- iron bismuth tin oxide FeBi2SnO6 (space group P21/c), (0 1 0) facet, slab thickness = 12.0 Å: HSE06 E_vac − E_VBM 5.73 eV